First-principles data

Compound & Symmetry & Case & Method & Result \\
\hline
BaPbTi2O6 & Pmm2 & - & HISS & cell volume per atom 13 Å3/atom \\
In2S2Se & - & neutral Se-site vacancy in a sheet, 35 atoms per supercell & BEEF-vdW & theoretical largest Eg near the Fermi energy 0.972 eV; theoretical HOMO-LUMO gap 0.000 eV \\